DFT results

Q: What does HSE06 give for Au on Si's site in diamond cubic Si (Fd-3m) (charge +1, spin 1, about Cs symmetry, nucleus: Au with 4 Si at 2.44 to 2.47 Å, part of the defect and with the most spin) (remark: transition-metal guests' couplings missed their lab check; the ground state is unsure; the orbital term is left out, and may be large)?
A: The A(¹⁹⁷Au) principal value (smallest in magnitude) is -32.0 MHz, the middle-magnitude ¹⁹⁷Au hyperfine A-tensor eigenvalue is -33.8 MHz, the A(¹⁹⁷Au) principal value (largest in magnitude) is -60.0 MHz and the core-polarization part of the isotropic ¹⁹⁷Au hyperfine coupling is -2.66 MHz.